DFT results

ZnO, Zn-site As (AsZn), defect charge of +1 | r2SCAN meta-GGA (remark: such values missed their lab check, which had only other elements) | mean initial-state Zn 2p binding energy shift of 4 atoms at 3.2 Å from the defect centre, relative to the pristine crystal 0.85 eV | initial-state Zn 2p core-level binding energy shift relative to the pristine crystal, averaged over 3 atoms at 3.3 Å from the defect center (lower value of 2 inequivalent site types at that distance) 0.27 eV | average initial-state Zn 2p core-level shift (CLS, binding-energy scale) from pristine bulk for 2 atoms in the shell 3.3 Å from the defect center, higher in value of the shell's 2 environments 0.84 eV | mean initial-state Zn 2p binding energy shift of 2 atoms at 3.4 Å from the defect centre, relative to the pristine crystal 0.66 eV
ZnGaInO4 (P2/m, monoclinic), complex formed by a Zn vacancy and In-site Hf (VZn–HfIn), q = -1 defect on the In lattice site with d(In–O) = 2.17–2.23 Å (×6), Ga/Zn row-ordered model | r2SCAN meta-GGA (remark: such values missed their lab check, which had only other elements) | ΔE_B(Zn 2p) w.r.t. perfect bulk (initial-state approx., 1 atom, 2.8 Å from defect center) -0.38 eV | ΔE_B(Ga 2p) w.r.t. perfect bulk (initial-state approx., 1 atom, 2.9 Å from defect center) -0.43 eV | ΔE_B(Zn 2p) w.r.t. perfect bulk (initial-state approx., 1 atom, 4.3 Å from defect center) -0.48 eV | ΔE_B(Ga 2p) w.r.t. perfect bulk (initial-state approx., 1 atom, 4.4 Å from defect center) -0.64 eV | ΔE_B(Zn 2p) w.r.t. perfect bulk (initial-state approx., 1 atom, 4.4 Å from defect center) -0.61 eV